Simulation summary

crystal & symmetry & functional & CIE L* & a* (CIELAB colour) & b* value & C*ab \\
\hline
Ba2Al3Ge & Pmm2, #25 & r²SCAN & 69 & 4 & -6 & 7 \\
Ta6Mo5Si & Immm, #71 & r²SCAN & 80 & 1 & 2 & 2 \\
Sr2Sn2N & P2_1/m, #11 & r²SCAN+rVV10 & 68 & 1 & -3 & 4 \\
SrPd2Pt3 & P6/mmm, #191 & r²SCAN & 84 & 0.00 & 1 & 1 \\
Dy2OsB6 & Pbam, #55 & r²SCAN & 73 & -1 & 0.00 & 1 \\
MoTe2 & C2/m, #12 & r²SCAN+rVV10 & 71 & -1 & -2 & 2 \\
VWIr6 & P-6m2, #187 & r²SCAN & 82 & 1 & -3 & 3 \\
BaSrAs3 & Cmmm, #65 & r²SCAN+rVV10 & 57 & 2 & -14 & 14 \\
Sc4Rh5Cu & P4/mmm, #123 & r²SCAN & 74 & 5 & 10 & 11 \\
Y3RuIn3Sn2 & P-62m & r²SCAN & 74 & 2 & -8 & 8 \\
PdPt2Cu9 & P4/mmm, #123 & r²SCAN & 83 & 2 & 5 & 5 \\
Sc3Ir7Si4 & C2/m, #12 & r²SCAN & 76 & 0.00 & 1 & 1 \\
Zr4Os2C & Fd-3m, #227 & r²SCAN & 80 & 0.00 & 6 & 6 \\
Ca2Pd2GaAl & Ibam, #72 & r²SCAN & 87 & 0.00 & 11 & 11 \\
Sc2Cu2In & P4_2/mnm, #136 & r²SCAN & 77 & -1 & 0.00 & 1 \\
RhPdPt & Pmmn, #59 & r²SCAN & 91 & 0.00 & 4 & 4 \\
Ag5Al & P-62m, #189 & r²SCAN & 93 & 1 & 4 & 4 \\
CaPd3Pt2 & P6/mmm, #191 & r²SCAN & 84 & -1 & 4 & 4 \\
NiAu6Zn & P4/mmm & r²SCAN & 84 & 3 & 10 & 10 \\
Ba3YbTa2O9 & P-3m1, #164 & r²SCAN & 36 & 12 & -8 & 14 \\
Ca3Hf2ZrP6 & C2/m & r²SCAN & 72 & -5 & 17 & 18 \\
ZrTi3C2 & P-3m1, #164 & r²SCAN & 68 & 3 & -2 & 3 \\
Sc3TaRu4 & I4/mmm & r²SCAN & 76 & 2 & 1 & 2 \\
Sr2MgPd4Ga3 & P-4m2 & r²SCAN & 86 & -2 & 13 & 13 \\
Sc5RhIr4 & P4/mmm & r²SCAN & 78 & 3 & 27 & 27 \\
Y2GeSi & P2_1/m, #11 & r²SCAN & 70 & 2 & -5 & 5 \\
LaPdO3 & R-3c, #167 & r²SCAN & 64 & 1 & 23 & 23 \\
La2FeAgC & P4/mmm, #123 & r²SCAN & 76 & -3 & 1 & 4 \\
Cr2GaN & P63/mmc & r²SCAN & 75 & 3 & 2 & 4 \\
Tb6Ni2Ga & Immm, #71 & r²SCAN & 79 & 2 & 4 & 4 \\
FeNi2GaN & P4/mmm, #123 & r²SCAN & 70 & 3 & -3 & 5 \\
Sc3Pt4Ga4 & Immm, #71 & r²SCAN & 78 & -1 & 1 & 2 \\